Computed values

[r²SCAN] low-density amorphous structure of InGaZnO4 at 5.53 grams per cubic centimetre, In atom (bonded to 6 O at 2.09 to 2.59 Å), defect-free, melt-quenched sample 4 (remark: such values missed their lab check, which had only other elements; a learned potential made the glass): ¹¹⁵In quadrupolar coupling constant C_Q = -189 MHz, asymmetry parameter of the nuclear quadrupole interaction = 0.38